DFT results

Within PET-OMat-S+D3(BJ) (machine-learned potential), a neutral Sb-on-Bi antisite in Y4Bi3Sb in Pm-3m (32-atom cell, from the pure elements) is found to have a formation energy of -0.6 eV.